Computed values

* MgRuO4 (P2/c): PBEsol formation energy -1.5 eV atom⁻¹
* FrNaH2 (P4/nmm), neutral V_Na defect, 32-atom cell: r²SCAN (remark: doubtful: the cell's symmetry or starting geometry may have kept it from a lower structure) computed max. energy gap near EF 2.944 eV, computed HOMO-LUMO energy gap ΔEHL 0.000 eV
* CsNaHgF6 (P312): PBEsol V/N 21 Å3/atom
* SrPt2ZnIn (I-4m2), neutral In_Sr defect, 25-atom cell, from the pure elements: PET-MAD-S 1.6 (machine-learned potential) E_f 2.4 eV
* RbKAuSb (Ama2), neutral Au vacancy, 32-atom cell: HSE06 computed max. energy gap near EF 1.212 eV, computed HOMO-LUMO energy gap ΔEHL 0.000 eV
* LaTaO4 (I41/a), (001) surface, 5.7 Å film: N12-SX computed min. direct gap 6.136 eV
* CaInVF6 (P312), neutral Cu_i defect, 27-atom cell: PBEsol greatest distance moved by any host atom 0.600 angstrom
* TaS2 (R-3m), Sc_Ta defect, 1 in 8: rVV10 D(E) averaged from about 0.4 eV below to about 0.4 eV above EF 0.420 states/eV per atom
* Ba3Mg3In2Ga (P-62m): HSE06 V/N 33 Å3/atom
* In6P2AsSb3 (Pmm2): r²SCAN computed HOMO-LUMO energy gap ΔEHL 0.043 eV
* NbPd2 (010) (Immm), 5.9 Å film: r²SCAN electron work function 4.2 eV
* Rh5CoAl4 (P4/mmm): PET-OMat-S (machine-learned potential) K0 195 GPa
* Ti10CuSb5 (C2), neutral O_i defect, 32-atom cell: r²SCAN D(E) averaged from about 0.4 eV below to about 0.4 eV above EF 0.786 states/eV per atom
* MgCd2Se3 (Imm2), neutral V_Cd defect, 30-atom cell: WC (remark: doubtful: the moment doesn't fit the electron count, so bands are partly filled on this k-mesh) total magnetic moment per cell 0.759 μB, largest on-site spin moment 0.338 μB
* Sn2TiTe2Se4 (C2/m): rev-vdW-DF2 formation energy -0.4 eV atom⁻¹
* InPO4 (100) (I-4), 5.2 Å film: r²SCAN conduction band minimum below the vacuum level 4.8 eV
* Sc5AgSeS7 (R3m): N12 direction-averaged hole mass mh (harmonic mean) 0.880 m_e, energy of mixing ΔE_mix (reference states: Sc5AgS8 and Sc5AgSe8, both in space group F-43m) 2.388 meV/atom
* Mg2GaPN4 (Pmn2_1), S_N defect (site 3 of 3), 1 in 16: r²SCAN computed max. energy gap near EF 2.347 eV, computed HOMO-LUMO energy gap ΔEHL 0.000 eV
* RbAuSeS2 (100) (C2/c), 12.1 Å film: r²SCAN (remark: doubtful: the cells may differ in a second way, such as a distortion that only some of them made, so their differences needn't come from the stated change) specific surface energy 0.2 J m-2
* In4Ga2P3Sb3 (C2), neutral V_Ga defect, 24-atom cell: r²SCAN average nearest-neighbor outward relaxation at the defect site -0.505 angstrom, greatest distance moved by any host atom 2.211 angstrom
* SnPS3 (R-3), two-dimensional (2D) nanosheet, 3 layers: r²SCAN computed energy band gap 1.7 eV
* Ti3Rh4Au (R-3m), neutral V_Rh defect (14-fold site), 32-atom cell, from the pure elements: r²SCAN E_f 2.0 eV
* Gd2Ge2O7 (P1), Ga_Ge defect (site 4 of 4), 1 in 8: HISS computed max. energy gap near EF 3.407 eV, computed HOMO-LUMO energy gap ΔEHL 2.985 eV, total magnetic moment per cell 55 μB, largest on-site spin moment 6.947 μB
* B2 TiCo (Pm-3m), Pd substituting for Ti, 1 in 16: r²SCAN unit-cell edge length a 2.980 angstrom, average nearest-neighbor distance at the 8-coordinate dopant site 2.688 angstrom, relative variation of the volume per atom -0.795 %
* CaCu3SiGe3O12 (R-3): GAM V/N 10 Å3/atom
* zinc-blende GaN, Mn_Ga defect, 1 in 16: HSE06 (remark: doubtful: it includes the strain energy of another functional's geometry) substitution energy 2.1 eV
* GeSiCSn (100) (Pmm2), 5.4 Å film: HSE06 (remark: doubtful: it includes the strain energy of another functional's geometry) specific surface energy 0.9 J m-2
* HfPd8Al2 (001) (Immm), 6.1 Å film: r²SCAN specific surface energy 1.6 J m-2
* Ta3Al2C (P4_132): r2SCAN+rVV10 formation energy -0.5 eV atom⁻¹
* K2NaInBr4 (P2/m), Ni_In defect, 1 in 4: r²SCAN total magnetic moment per cell 1 μB, largest on-site spin moment 0.949 μB
* Ti2TaCrN3 (C2/m): PBEsol magnetic moment per atom 0.1 μB/atom
* Nb2RhS6, two-dimensional (2D) nanosheet: LDA electron work function 6.2 eV